{"formula": "Mn2Sn3O8", "sg": "C2/m", "case": "(110) surface, 10.5 Å film", "xc": "DFT-HSE06", "surface energy σ [J m-2]": 1.07}
{"formula": "Cs3HSe2O8", "sg": "C2/m", "case": "K substituting for Cs (9-fold site), 1 in 6", "xc": "DFT-r2SCAN", "remark": "doubtful: the cells may differ in a second way, such as a distortion that only some of them made, so their differences needn't come from the stated change", "substitutional energy [eV]": 0.21}
{"formula": "Mo4S5Te3", "sg": "Pm", "case": "neutral Te-on-S antisite (site 5 of 5), 24-atom cell, from the pure elements", "xc": "r2SCAN+D3(BJ)", "E_f [eV]": 1.05}
{"formula": "ordered Zr0.5Ti1.5CS", "sg": "P3m1", "case": "neutral antisite carbon on the sulfur sublattice (C_S) (next to 6 Ti), 32-atom cell", "xc": "DFT-r2SCAN", "mean radial displacement of the defect's first coordination shell (positive outward) [angstrom]": -0.170, "largest host-atom relaxation distance [angstrom]": 0.177}
{"formula": "TaWC", "sg": "P-3m1", "case": "neutral tantalum-site vacancy (V_Ta) (site 1 of 2), 48-atom cell, from the pure elements", "xc": "PET-MAD-S 1.6 (machine-learned potential)", "E_f [eV]": 4.11}
{"formula": "La2PbCl2", "sg": "P-3m1", "case": "neutral lead-site vacancy (V_Pb), 30-atom cell, from the pure elements", "xc": "r2SCAN+D3(BJ)", "E_f [eV]": 3.63}
{"formula": "Y4Zr3O12", "sg": "P-1", "case": "oxygen-site hydrogen (H_O) (site 1 of 6), 1 in 24", "xc": "DFT-PBEsol", "substitutional energy [eV]": 5.57}
{"formula": "Al2S3", "sg": "C2/m", "case": "neutral Al-on-S antisite (site 3 of 3), 60-atom cell", "xc": "AM05", "calculated gap between the highest occupied and lowest unoccupied levels [eV]": 0.000}
{"formula": "CaFeO2Br", "sg": "C2/m", "xc": "CHGNet 0.3.0 (machine-learned potential)", "bulk modulus B [GPa]": 48}
{"formula": "Ta4Nb3V", "sg": "P4/mmm", "case": "neutral niobium-site vacancy (v_Nb) (14-fold site), 32-atom cell", "xc": "DFT-HSE06", "DOS within ~0.4 eV of EF [states/eV per atom]": 1.122}
{"formula": "zeta-Cu10Sn3", "sg": "P63/m", "case": "tin-site lead (Pb_Sn), 1 in 6", "xc": "DFT-r2SCAN", "substitutional energy [eV]": 0.76}
{"formula": "Sr2Cu", "sg": "I4/mmm", "case": "(100) surface, 9.5 Å film", "xc": "DFT-r2SCAN", "surface energy σ [J m-2]": 0.64}